First-principles data

1. CHfZr₂ (R3̄m): r2SCAN ΔH_f -0.47 eV per atom
2. huntite-type YGa3(BO3)4 (R32): HSE06 ΔH_f -2.48 eV per atom
3. CHf₂Sb (P6₃/mmc): r2SCAN ΔH_f -0.84 eV per atom
4. GeMn₂Ni₅ (Pbam): r2SCAN ΔH_f -0.27 eV per atom